First-principles data

orthorhombic La₂NCl₃ (Ibam)
functional: r²SCAN+rVV10
atomic volume: 24.2 Å3/atom

Sc2H (P-3m1)
functional: PBE
calculated band-gap energy: 0.00 eV

monoclinic SrHgO₂ (C2/c), gap: HSE06, wavelength: 589, thickness: 500
functional: r²SCAN with independent particles and HSE06's gap, at 589 nm
index of refraction at λ = 589 nm (if hν is below the direct bandgap): 1.99
optical birefringence at λ = 589 nm (provided ħω is below the direct bandgap): 0.268

monoclinic KLaNbMoO₆ (C2/m)
functional: HSE06
calculated band-gap energy: 2.21 eV

hexagonal BaB₂O₃F₂ (P6₃cm)
functional: HSE06
calculated band-gap energy: 8.79 eV

hexagonal Ba₃Ca₃SnBi₂ (P-62m)
functional: r²SCAN+rVV10
mass density: 5.21 g/cm³
formation energy ΔE_cp relative to the most competing phases: 51 meV atom⁻¹
atomisation energy per atom: 3.36 eV atom⁻¹
electronic density of states at the Fermi level N(E_F): 0.53 per eV per atom

orthorhombic Th₂Ru₅B₄ (Fmmm)
functional: r2SCAN
net magnetic moment μ: 0.00 Bohr magnetons per atom

rhombohedral KYb(CO₃)₂ (R-3)
functional: r2SCAN
remark: the magnetic order is undecided
net magnetic moment μ: 0.10 Bohr magnetons per atom

monoclinic Mn₄Co₂GaGe (C2)
functional: r2SCAN
atomic volume: 13.2 Å3/atom

lithium azide (LiN₃)
functional: PBE
atomic volume: 11.4 Å3/atom

rhombohedral MnVO₃ (R-3)
functional: r²SCAN+rVV10
atomic volume: 10.3 Å3/atom

rhombohedral LuF₃ (R-3)
functional: DD-r²SCANH with spin-orbit coupling
calculated band-gap energy: 12.66 eV